First-principles data

formula, space group, theory, elastic stiffness c44 [GPa]
rhombohedral InSbSTe2, "R3m, No. 160", PET-OMat-S+D3(BJ) (machine-learned potential), 6.97